Simulation summary

We ran r²SCAN+rVV10 on the band of the antisymmetric Al-O stretch of OH bonded to two Al (one mode per cell) at the reacting site after the step O-H* + O-HfCl3* → (O)2HfCl2* + HCl (earlier: HfCl4 binds at O-H and loses Cl as HCl) on hydroxylated α-Al2O3(0001), with 15.3 bridging OH per nm² (1.4 nm² cell) (remark: not checked against measurements; the product may have lower forms; less sure, as it couples to atoms that were held) and found that its infrared intensity I⊥ (per cell, field perpendicular to the surface plane) is 4.5 km/mol.
We ran DFT-PBEsol on the band of the C-C stretch of CH3 bonded to C (mixed with the rock of CH3 bonded to C; one mode per cell) at the reacting site before the step O-H* + O-Ru(EtCp)* → (O)2Ru* + EtCpH (earlier: Ru(EtCp)(dmpd) binds at O-H and loses dmpd as Hdmpd; dmpd = 2,4-dimethylpentadienyl) on a-SiO2 with 4.1 surface OH sites per nm² (cell area 1.5 nm²) (remark: not checked against measurements; one small patch, and a learned potential made the glass) and found that its infrared intensity I⊥ (per cell, field perpendicular to the surface plane) is 1.8 km/mol.
We ran r²SCAN+rVV10 on the band of the scissor of AsH2 bonded to Si (one mode per cell) at the reacting site after the step AsH3(g) → AsH2* + H* (at the two atoms of one dimer (bare Si and bare Si)) on bare silicon (001) surface with a 2×1 reconstruction (cell area 2.4 nm²) (remark: not checked against measurements; the product may have lower forms) and found that its infrared intensity I⊥ (per cell, field perpendicular to the surface plane) is 0.5 km/mol.
We ran r²SCAN+rVV10 on the band of the rock of CH3 bonded to Pt (mixed with the bend of CH bonded to two C and Pt; 5 modes per cell) at the reacting site after the step Pt(MeCp)Me3 → Pt(MeCp)Me2* + Me* on Ir(111) with no preadsorbed species (cell area 1.0 nm²) (remark: not checked against measurements; other bonds also changed, which the equation doesn't show; the product may have lower forms) and found that its infrared intensity I⊥ (per cell, field perpendicular to the surface plane) is 12 km/mol.